Calculated properties

We ran DFT-PBEsol on Zr4N3 [P4/mmm] and found that its crystal density is 7.16 g cm⁻³, its energy above the convex hull of competing phases is 54 meV per atom and its total density of states (TDOS) at EF is 0.65 per eV per atom.
We ran DFT (r2SCAN) on Cu₃CsSeS₂ [P4₂/mmc] and found that its crystal density is 5.34 g cm⁻³, its energy above the convex hull of competing phases is -1 meV per atom, its cohesive energy (E_coh) is 3.56 eV/atom and its total density of states (TDOS) at EF is 0.63 per eV per atom.
We ran DFT (r2SCAN) on RbAg3Au2 [Cmcm] and found that its crystal density is 9.24 g cm⁻³, its energy above the convex hull of competing phases is 72 meV per atom, its cohesive energy (E_coh) is 2.78 eV/atom and its total density of states (TDOS) at EF is 0.21 per eV per atom.
When TiSn2O4 [P42/mbc] is calculated with DFT (r2SCAN), the crystal density is 5.38 g cm⁻³, the energy above the convex hull of competing phases is 22 meV per atom and the cohesive energy (E_coh) is 5.43 eV/atom.
When Ta₂TiO₆ [P4₂/mnm] is calculated with r2SCAN+U, the crystal density is 7.92 g cm⁻³ and the energy above the convex hull of competing phases is 18 meV per atom.
We ran DFT (r2SCAN) on Nb₂BaO₆ [Cm] and found that its crystal density is 5.35 g cm⁻³, its energy above the convex hull of competing phases is 60 meV per atom and its cohesive energy (E_coh) is 6.61 eV/atom. Experimentally, Nb2BaO6 (orthorhombic) has a density of 5.44 g/cm³ (298 K).
When Ti₂HgCaO₆ [R3] is calculated with DFT (r2SCAN), the crystal density is 6.28 g cm⁻³, the energy above the convex hull of competing phases is 49 meV per atom and the cohesive energy (E_coh) is 5.65 eV/atom.
When γ-GeTe is calculated with r2SCAN+rVV10, the crystal density is 6.22 g cm⁻³, the energy above the convex hull of competing phases is 42 meV per atom and the cohesive energy (E_coh) is 3.29 eV/atom. Experimentally, GeTe (R3m) has a density of 6.14 g/cm³ and a cohesive energy of 589 kJ/mol (heats of formation).